Q: What does r²SCAN+rVV10 give for C8H18N2NiS2 (Pc)?
A: The electron density-of-states effective mass is 11 m0, the N_c at 300 K is 9e+20 per cm³, the spacing of the two lowest CBs is 0.00 eV, the hole eff. mass is 31 m0, the valence band DOS mass is 21 m0 and the VB effective density of states at 300 K is 2.4e+21 per cm³.

Task: estimate the r²SCAN+U result for Mn13Cr3O32 (C2/m).
Answer: electron density-of-states effective mass 5.0 m0, N_c at 300 K 2.8e+20 per cm³, energy offset of the next same-spin conduction band 0.02 eV, exchange splitting between the conduction band minima of the two spin channels 1.27 eV, hole eff. mass 6.1 m0 and valence band DOS mass 4.1 m0

Task: estimate the r²SCAN+rVV10 result for Ba2As2Te5 (P21).
Answer: electron density-of-states effective mass 0.79 m0, N_c at 300 K 1.8e+19 per cm³, spacing of the two lowest CBs 0.00 eV, hole eff. mass 1.1 m0, valence band DOS mass 2.0 m0 and VB effective density of states at 300 K 6.9e+19 per cm³

Q: What does r²SCAN give for RbPd2F5 (Imma)?
A: The electron density-of-states effective mass is 12 m0, the N_c at 300 K is 1e+21 per cm³, the energy offset of the next same-spin conduction band is 0.00 eV, the hole eff. mass is 1.3 m0, the valence band DOS mass is 3.4 m0 and the VB effective density of states at 300 K is 1.6e+20 per cm³.

Task: estimate the r²SCAN+rVV10 result for RbEuPSe4 (P2_1/m).
Answer: electron density-of-states effective mass 1.2 m0, N_c at 300 K 3.1e+19 per cm³, energy offset of the next same-spin conduction band 0.30 eV, valence band DOS mass 40 m0, VB effective density of states at 300 K 6.5e+21 per cm³ and VB1–VB2 splitting in the spin channel of the VBM 0.00 eV

Task: estimate the r²SCAN+U+rVV10 result for CsInVCl6 (P312).
Answer: electron density-of-states effective mass 1.0 m0, N_c at 300 K 2.6e+19 per cm³, energy offset of the next same-spin conduction band 0.20 eV, valence band DOS mass 19 m0, VB effective density of states at 300 K 2.1e+21 per cm³ and VB1–VB2 splitting in the spin channel of the VBM 0.03 eV

Task: estimate the r²SCAN+rVV10 result for C26H28CoN6O8 (P-1).
Answer: electron density-of-states effective mass 5.0 m0, N_c at 300 K 2.8e+20 per cm³, energy offset of the next same-spin conduction band 0.00 eV, exchange splitting between the conduction band minima of the two spin channels 0.06 eV, valence band DOS mass 11 m0 and VB effective density of states at 300 K 9.2e+20 per cm³

Task: estimate the r²SCAN+rVV10 result for RbSrBr3 (R-3).
Answer: electron density-of-states effective mass 0.40 m0, N_c at 300 K 6.2e+18 per cm³, spacing of the two lowest CBs 1.38 eV, hole eff. mass 7.5 m0, valence band DOS mass 7.2 m0 and VB effective density of states at 300 K 4.9e+20 per cm³

Q: What does r²SCAN give for Li2Ba2TeO6 (R-3m)?
A: The electron density-of-states effective mass is 0.52 m0, the N_c at 300 K is 9.5e+18 per cm³, the spacing of the two lowest CBs is 1.73 eV, the hole eff. mass is 2.5 m0, the valence band DOS mass is 3.2 m0 and the VB effective density of states at 300 K is 1.4e+20 per cm³.

Q: What does r²SCAN+rVV10 give for CmH2I (R-3m)?
A: The electron density-of-states effective mass is 7.1 m0, the N_c at 300 K is 4.7e+20 per cm³, the energy offset of the next same-spin conduction band is 0.00 eV, the hole eff. mass is 0.91 m0, the valence band DOS mass is 1.3 m0 and the VB effective density of states at 300 K is 3.5e+19 per cm³.

Q: What does r²SCAN give for chervetite (Pb2V2O7)?
A: The electron density-of-states effective mass is 6.4 m0, the N_c at 300 K is 4.1e+20 per cm³, the spacing of the two lowest CBs is 0.00 eV, the hole eff. mass is 4.1 m0, the valence band DOS mass is 6.1 m0 and the VB effective density of states at 300 K is 3.8e+20 per cm³.

Q: What does r²SCAN+U give for RbTiP2O7 (P2_1/c)?
A: The electron density-of-states effective mass is 4.7 m0, the N_c at 300 K is 2.5e+20 per cm³, the energy offset of the next same-spin conduction band is 0.00 eV, the exchange splitting between the conduction band minima of the two spin channels is 0.67 eV, the hole eff. mass is 25 m0 and the valence band DOS mass is 9.6 m0.

Task: estimate the r²SCAN+U+rVV10 result for MnGa2I2Cl6 (C2/m).
Answer: electron density-of-states effective mass 0.42 m0, N_c at 300 K 6.7e+18 per cm³, energy offset of the next same-spin conduction band 0.57 eV, exchange splitting between the conduction band minima of the two spin channels 0.17 eV, hole eff. mass 7.2 m0 and valence band DOS mass 8.3 m0

Q: What does r²SCAN+rVV10 give for K2HfCl8 (C2/m)?
A: The electron density-of-states effective mass is 9.8 m0, the N_c at 300 K is 7.7e+20 per cm³, the spacing of the two lowest CBs is 1.20 eV, the hole eff. mass is 8.4 m0, the valence band DOS mass is 8.3 m0 and the VB effective density of states at 300 K is 6e+20 per cm³.

Q: What does r²SCAN give for GaTiSbO6 (P4_2nm)?
A: The electron density-of-states effective mass is 1.3 m0, the N_c at 300 K is 3.5e+19 per cm³, the spacing of the two lowest CBs is 0.93 eV, the hole eff. mass is 1.6 m0, the valence band DOS mass is 1.6 m0 and the VB effective density of states at 300 K is 4.9e+19 per cm³.

Q: What does r²SCAN give for Fr2ThF6 (Immm)?
A: The electron density-of-states effective mass is 0.46 m0, the N_c at 300 K is 7.8e+18 per cm³, the spacing of the two lowest CBs is 0.81 eV, the hole eff. mass is 6.5 m0, the valence band DOS mass is 11 m0 and the VB effective density of states at 300 K is 9.3e+20 per cm³.